Simulation summary

r²SCAN with semicore states predicts that a Zn atom (bonded to 4 O at 1.90 to 2.12 Å) in InGaZnO$_4$ (amorphous, quench rate = 270 K/ps) (defect-free, quenched sample 6) (remark: such values missed their lab check; a learned potential made the glass; the sign means little, as η is near 1) has a quadrupole coupling C_Q of ⁶⁷Zn of 25.6 MHz.